{"formula": "CsBrF6", "sg": "R-3m", "xc": "vdW-DF", "remark": "doubtful", "CBM effective mass [m_0]": 3.17}
{"formula": "NaAcPb2Se3S", "sg": "Imm2", "xc": "r2SCAN", "CBM effective mass [m_0]": 0.30}
{"formula": "BaGa2O4", "sg": "P6322", "xc": "PBEsol", "CBM effective mass [m_0]": 0.35}
{"formula": "Sr3Ca3As4P2", "sg": "P-62m", "xc": "BEEF-vdW", "remark": "doubtful: the gap is so narrow that the bands may be inverted", "CBM effective mass [m_0]": 0.22}
{"formula": "ScOCl", "sg": "Pmmn", "case": "isolated sheet, 2 layers", "xc": "SG4", "CBM effective mass [m_0]": 1.19}
{"formula": "In6TeS2Se3", "sg": "Cm", "xc": "r2SCAN+D3(BJ)", "CBM effective mass [m_0]": 0.14}
{"formula": "Mg2SeI2", "sg": "R-3m", "case": "isolated sheet, 3 layers", "xc": "r2SCAN+rVV10", "CBM effective mass [m_0]": 0.31}
{"formula": "Cu2ZrS3", "sg": "P21/m", "xc": "r2SCAN+D3(BJ)", "CBM effective mass [m_0]": 0.77}
{"formula": "LiTaNb2O8", "sg": "P-1", "xc": "r2SCAN+rVV10", "remark": "doubtful", "CBM effective mass [m_0]": 2.36}
{"formula": "Bi4As4Se8TeS3", "sg": "Pm", "xc": "rev-vdW-DF2", "remark": "doubtful: the gap is so narrow that the bands may be inverted", "CBM effective mass [m_0]": 0.13}
{"formula": "InAlS2Se", "sg": "Cmc21", "xc": "MS1", "CBM effective mass [m_0]": 0.33}
{"formula": "InGaTeS", "sg": "Pm", "xc": "TASK", "CBM effective mass [m_0]": 0.23}
{"formula": "Al5GaN5P", "sg": "R3", "xc": "r2SCAN", "CBM effective mass [m_0]": 0.27}
{"formula": "MgBeHg4S6", "sg": "Cm", "xc": "LDA", "CBM effective mass [m_0]": 0.09}
{"formula": "MgCd3SeTe3", "sg": "P3m1", "xc": "HISS", "CBM effective mass [m_0]": 0.16}
{"formula": "CsSrBiBr6", "sg": "P312", "xc": "PBEsol", "CBM effective mass [m_0]": 1.02}